{"formula": "a-SiO2 surface at a coverage of 4.1 OH/nm²", "case": "band of the O-H stretch of hydrogen-bonded OH bonded to Si (one mode per cell) at the reacting site before the step O-H* + O-Hf(NEtMe)3* → (O)2Hf(NEtMe)2* + HNEtMe (earlier: Hf(NEtMe)4 binds at O-H and loses NEtMe as HNEtMe), cell area 1.5 nm²", "xc": "r²SCAN+rVV10", "remark": "such values missed their lab check in r2SCAN+rVV10; one small patch, and a learned potential made the glass", "harmonic wavenumber [cm-1]": 3093, "harmonic wavenumber with D in place of H [cm-1]": 2265}
{"formula": "β-Si3N4(0001) functionalized with NH2 at 6.0/nm² and NH at 6.0/nm²", "case": "band of the scissor of NH2 bonded to Si (3 modes per cell) at the reacting site after the step N-H* + Hf(NMe2)4 → N-Hf(NMe2)3* + HNMe2, cell area 1.5 nm²", "xc": "rev-vdW-DF2", "remark": "such values missed their lab check in r2SCAN+rVV10; the product may have lower forms", "harmonic wavenumber (intensity-weighted mean) [cm-1]": 1498}
{"formula": "alpha-Al2O3", "sg": "R-3c", "case": "C on Al's site next to Zn on Al's site, charge +2, C1 symmetry, local vibrational mode: the highest of 3, mainly a stretch of O-C", "xc": "HSE06 at r²SCAN's lattice", "remark": "its lab check passed, but had no case like this", "harmonic wavenumber [cm-1]": 1480}
{"formula": "Si(001)-2×1 with adsorbed H on all spectator sites", "case": "gain peak (mostly the O-H stretch of OH bonded to Ge) in the infrared difference spectrum (after less before, reacting groups only, field normal to the surface, 20 cm-1 line width) of the step H2O(g) → OH* + H* (at the two atoms of one dimer (bare Ge and bare Ge)), cell area 2.4 nm²", "xc": "r²SCAN+rVV10", "remark": "the product may have lower forms", "harmonic wavenumber [cm-1]": 3780}
{"formula": "4H-SiC", "case": "defect pair of a C interstitial and the H interstitial (C_i–H_i), 4H polytype, charge 0, Cs symmetry, local vibrational mode: the 3rd highest of 7, shared by the defect's C and H", "xc": "RPBE at r²SCAN's lattice", "harmonic wavenumber [cm-1]": 1369}
{"formula": "monoclinic HfO2", "sg": "P21/c", "case": "C on O's site next to Zr on Hf's site, charge +3, at a 3-fold site of O, C1 symmetry, local vibrational mode: the 2nd highest of 2, mainly a stretch of O-C", "xc": "HSE06 at r²SCAN's lattice", "remark": "its lab check passed, but had no case like this", "harmonic wavenumber [cm-1]": 1001}